Calculations on Nb on Sn's site next to Zn on Sn's site in rutile SnO2 (space group P42/mnm) (charge 0, spin 1/2, about Cs symmetry, nucleus: Nb with 6 O at 1.84 to 2.10 Å, part of the defect, 4.91 Å from the atom with the most spin) with HSE06 hybrid DFT (remark: transition-metal guests' couplings missed their lab check) yield a smallest-magnitude ⁹³Nb A-tensor eigenvalue of -0.15 MHz, a ⁹³Nb HFC principal value (middle in magnitude) of -0.17 MHz, a largest-magnitude principal value of the ⁹³Nb hyperfine tensor of 0.29 MHz and a core-polarisation (CP) term in the isotropic HFCC of niobium-93 of 0.01 MHz.
With HSE06 hybrid DFT, we obtain for a complex of a Nb substitutional on Hf and a Mg substitutional on Hf in m-HfO2 (charge 0, spin 1/2, about C1 symmetry, nucleus: Nb with 7 O at 1.84 to 2.31 Å, part of the defect, 4.24 Å from the atom with the most spin) (remark: transition-metal guests' couplings missed their lab check; this charge is never the stable one) a smallest-magnitude ⁹³Nb A-tensor eigenvalue of -0.09 MHz, a ⁹³Nb HFC principal value (middle in magnitude) of 0.20 MHz, a largest-magnitude principal value of the ⁹³Nb hyperfine tensor of 0.49 MHz and a core-polarisation (CP) term in the isotropic HFCC of niobium-93 of 0.02 MHz.